With GGA-PBEsol, we obtain for strontium metaniobate in #162 (-1.6% (0001) biaxial strain) a mean electron mass of 1.35 m_e. Calculations on IrSbP in P21/c with GGA-PBEsol yield a mean electron mass of 0.48 m_e. With vdW-DF2, we obtain for C4Br2F6Te in #15 a mean electron mass of 2.39 m_e. With GGA-PBEsol, we obtain for CdIn2SiO6 in R3 (+4.5% uniaxial strain along [0001], other dimensions held) a mean electron mass of 0.17 m_e. With GGA-PBEsol, we obtain for NaLiGaSbS4 in P2/m (on the lattice of NaLiScSbS4) (remark: doubtful) a mean electron mass of 0.44 m_e. Calculations on KLiZn3O4 in Cm (+1.5% biaxial strain in the (001) plane) with GGA-PBEsol yield a mean electron mass of 0.28 m_e. Calculations on carbon ditelluride in #136 with mTASK yield a mean electron mass of 0.94 m_e. With GGA-PBEsol, we obtain for rhombohedral double perovskite Ba2BiTaO6 (uniaxially strained by -2.4% along [11-20]) (remark: doubtful: the cells may differ in a second way, such as a distortion that only some of them made, so their differences needn't come from the stated change) a mean electron mass of 0.47 m_e. With GGA-PBEsol, we obtain for KHg2PSe4 in #23 a mean electron mass of 0.10 m_e. Calculations on CsNaPo in #129 with mBEEF yield a mean electron mass of 0.22 m_e. With r2SCAN+rVV10, we obtain for LaNiO6I in #149 a mean electron mass of 0.82 m_e. Calculations on alpha-CF4 in C2/c (at 1 GPa) with GLLB-SC yield a mean electron mass of 0.75 m_e. With HSE, we obtain for MgCd3SeTe3 in #156 a mean electron mass of 0.14 m_e. Calculations on LiMgFeO3 in Imm2 (-1.5% uniaxial strain along [001]) with r²SCAN yield a mean electron mass of 3.07 m_e. With r²SCAN, we obtain for Ag2AsPO6 in #12 a mean electron mass of 0.45 m_e. With r2SCAN+D3(BJ), we obtain for cinnabar-type mercuric selenide (+2.4% [11-20]/[1-100] shear strain) a mean electron mass of 0.60 m_e. In the lab, unstrained HgSe (F-43m) shows an electron mass of 0.03 m_e (density-of-states). Calculations on C6H16I2N2Pd in #15 (at 2 GPa) with r2SCAN+rVV10 yield a mean electron mass of 1.04 m_e. Calculations on GaNbO4 in C2/m (+3% biaxial strain in the (001) plane) with GGA-PBEsol (remark: doubtful) yield a mean electron mass of 2.09 m_e. With BEEF-vdW, we obtain for the rubidium potassium cadmium phosphide Rb2K2CdP2 in #166 a mean electron mass of 0.26 m_e. With GGA-PBEsol, we obtain for the cesium potassium sulfide CsKS in #62 (same cell size and shape as RbKS) a mean electron mass of 0.29 m_e. With optB88-vdW, we obtain for InB2N3 in #176 (at 3 GPa) a mean electron mass of 0.27 m_e. With LAK, we obtain for tungstic oxide in #113 (+0.5% (110) biaxial strain) (remark: doubtful) a mean electron mass of 0.39 m_e. When unstrained WO3 (P21/c) is measured, the electron mass is 0.9 m_e (298 K, approximate value). Calculations on Ba2In2O5 in P21/c with DFT-LDA yield a mean electron mass of 0.39 m_e. With r²SCAN, we obtain for the cadmium mercury zinc telluride CdHg2Zn2Te5 in #160 a mean electron mass of 0.04 m_e.